| compound | symmetry | theory | mean atomic volume [Å³/atom] |
|---|---|---|---|
| CdI2-type zirconium diselenide | - | r²SCAN+rVV10 | 25.6 |
| ScTi2N3 | I4/mmm | DFT (r2SCAN) | 10.1 |
| BeCu2SiS4 | I-4 | DFT (r2SCAN) | 16.6 |
| YGaSi | P-6m2 | DFT (r2SCAN) | 19.6 |
| Ru2LaSrO6 | Pmn2_1 | DFT (r2SCAN) | 12.3 |
| AlVO4 (aluminium vanadate) | C2/m | DFT (r2SCAN) | 10.6 |
| LiAlC | F-43m | DFT (r2SCAN) | 9.8 |
| ZnGe2Cl6 | P-31m | DFT (r2SCAN) | 25.6 |
| GaO (gallium monoxide) | Pnnm | DFT (r2SCAN) | 15.4 |
| ZnSb2 | Pna2_1 | DFT (r2SCAN) | 31.2 |
| Ag2PtH2 | Cmcm | r²SCAN+D4 | 12.1 |
| Ni4SiB | P4/nbm | DFT (r2SCAN) | 9.8 |